DFT results

clean Co(0001) vs. amorphous SiO2 with 4.1 OH/nm², initial uptake of MoCl5 after the inhibitor bis(dimethylamino)dimethylsilane (100 Pa; a full layer wherever it stays), partial pressure of the precursor: 10 Pa | transition-state theory on optB88-vdW//r2SCAN+rVV10 (no better than guessing on published processes) (remark: r2SCAN+rVV10 missed its lab check on sticking probabilities; first steps on ideal surfaces, not a film's selectivity; one patch of a glass that a learned potential made; the slab has a lower form; this approach missed its lab check on selectivity) | orders of magnitude by which uptake on Co(0001) is faster than on SiO2 at 250 °C 6.6